Simulation summary

With hybrid DFT (HSE06), we obtain for Al6RuTi (#123) an energy of formation of -0.43 eV per atom. Calculations on AlBN2 (#115) (at a pressure of 4 GPa) with DFT (r2SCAN) yield a change in volume of -1.390 %. With hybrid DFT (HSE06), we obtain for S8Ti3Zr (#166) (remark: doubtful: it includes the strain energy of another functional's geometry) an energy of mixing from TiS2 and ZrS2 in the Fd-3m structure of 9.847 meV/atom. Calculations on CaIn2Te4 (#87) with WC yield a hole mass (harmonic mean over directions) of 0.315 m_e. With DFT (r2SCAN), we obtain for CrSi2-type Ge2Ta (at a pressure of 5 GPa) a lattice constant a of 4.913 Å, a lattice constant c of 6.703 Å, a density of 11.60 g/cm³, a mean distance to the nearest neighbour of 2.639 Å, a shortest distance from Ge to its first shell of neighbours of 2.632 Å and a longest distance from Ge to its first shell of neighbours of 2.864 Å. In experiments on Ge2Ta (CrSi2 type, P6222) at ambient pressure, a = 4.943 Å and the density is 11.392 g/cm³ (X-ray density). With DFT (PBEsol), we obtain for AuTa5 (#12) a bulk modulus of 215 GPa. Calculations on BeCdSe2 (#31) with DFT (PBEsol) yield a mean electron mass of 0.15 electron masses. Calculations on RhSbV (#216) (at a pressure of 5 GPa) with DFT (r2SCAN) yield a net moment of 0.33 μB per atom. With N12, we obtain for Al2NP (R3m) a bulk modulus of 117 GPa. With DFT (r2SCAN), we obtain for Hg3S5SeZn3 (#156) (remark: doubtful: two programs disagree under PBEsol) a volume of 23.2 Å³ per atom. Calculations on Cu2NiTa (#99) with hybrid DFT (HSE06) (remark: without LO-TO splitting) yield a top optical phonon of 245 cm⁻¹. With r2SCAN+D3(BJ)-ATM, we obtain for LaPdCu2 (R3m) an energy of formation of -0.36 eV per atom.